When O_i point defect near the interface of a-HfO2 on a-InGaZnO4 (0.8 Å into the amorphous InGaZnO4 from interface 2, bonded to 1 Hf + 1 In + 1 O at charge +1, bonded to 1 Ga + 2 Hf at charge -2) is calculated with HSE06 hybrid DFT (remark: one site in one model; includes a wider rearrangement of the stack; the defect moves or rebonds away from this site; its depth differs with its charge; this method missed its lab check), the effective correlation energy U (charge 0) is 1.99 eV. We ran r2SCAN on HSE06 geometries on a substitutional silver impurity at the hafnium site (Ag_{Hf}) in ZrHfO4 (Pc) (polar orthorhombic phase, Hf and Zr in alternate (001) planes, charge 0, spin 1/2, about C1 symmetry, nucleus: Zr with 7 O at 2.02 to 2.27 Å, 2.1 Å from the atom with the most spin) (remark: hardly checked against measurements for such a metal; the isotropic part lacks core polarization; in a test radical the isotropic part was over 25% off the all-electron value) and found that its axial ⁹¹Zr hyperfine coupling b (A∥ = a + 2b) is -0.32 MHz. When I trapped at a vacancy of Al in Ni2Al3 (P-3m1) (the lowest of the inequivalent Al sites) is calculated with RPBE on rescaled r2SCAN geometries (remark: not checked against measurements; the lowest interstitial has a host atom off its site, which may take a high barrier to reach; in the undisturbed crystal it would dissolve less, bind to vacancies much more strongly and perhaps move faster; includes the vacancy's move to another kind of site), the log10 of the vacancies per host atom needed to trap half of the I (100 °C) is -49.5, the log10 of the vacancies per host atom needed to trap half of the I (400 °C) is -27.3 and the log10 of the vacancies per host atom needed to trap half of the I (800 °C) is -16.9. We ran HSE06 (relaxed in HSE06) on an interstitially incorporated N2 molecule in amorphous InGaZnO4 prepared by melt quenching at 3 K/ps (mean over sites beside voids) (remark: a learned potential made the glass; not checked against measurements; a lower hop is often missed; one hop doesn't show how mobile it is) and found that its lowest single-hop barrier (charge 0, N2 moves to another place) is 1.71 eV. We ran HSE06 hybrid DFT on N on Si's site with added H near the interface of pseudomorphic Si0.5Ge0.5 on Si(001) (3.1 Å into the Si from interface 1) (remark: one site in one model; not checked against measurements) and found that its passivation reaction energy (negative if exothermic) exchanging atoms with H2 molecules (Fermi level at mid-gap of Si0.5Ge0.5) is -0.66 eV. When a 4-atom Bi cluster on bare GaN(10-10) (lowest form found, unreacted with the surface) is calculated with GGA-PBEsol (remark: the same calculation in r2SCAN+rVV10 missed its lab check), the binding energy per atom against isolated adatoms (positive if bound) is 1.00 eV, the energy to detach one atom as an isolated adatom is 1.81 eV, the binding energy per atom against free atoms (positive if bound) is 3.21 eV and the energy to split into adsorbed clusters of 2 and 2 atoms is 0.81 eV. When *CHC → *C2 + *H on the Si/Ti-terminated Ti5Si3(0001) facet is calculated with optB88-vdW//rev-vdW-DF2 (remark: not checked against measurements; the program warned about an electronic state; an adsorbed atom has sunk below the surface), the reaction energy (each species adsorbed separately) is -1.36 eV. We ran PBEsol ΔSCF on r2SCAN+rVV10 geometries on a C atom (bonded to 2 H, C and Al) of intact adsorbed AlEt3 on bare, distorted (100) surface of cubic TaN (coverage 0.65 per nm²) (remark: its lab check passed, but had no case like this; the thin slab distorts; the surface is metastable, as it has a lower form; the slab is probably too thin, so it may be 0.4 eV off; the hole is probably overscreened in this small cell) and found that its core-level C 1s binding energy (from the Fermi level, calibrated to one measured line) is 284.49 eV.